First-principles data

TaTiSi (No. 139) was studied in GGA-PBEsol (remark: without LO-TO splitting), where its highest zone-center phonon frequency equals 413 cm-1.
Within GGA-PBEsol, Mg3Pb3Se5Te (No. 156) (remark: without LO-TO splitting) is found to have a highest zone-center phonon frequency of 286 cm-1.